Simulation summary

We ran r2SCAN on ordered In₀.₂₅Ga₀.₇₅P₀.₅Sb₀.₅ (P3m1) (+3% (0001) biaxial strain) and found that its lattice strain Δd/d0 of the (0001) planes is -1.093 %.